MnSn4O4(PO4)5 (P1) by r2SCAN+rVV10 => K_0 54 GPa
La5Se2S5 (C2/m, #12) by PBEsol => density ρ 5.25 g/cm3, signed distance to the hull of all other phases (positive above) 53 meV atom⁻¹, DOS at E_F 0.15 per eV per atom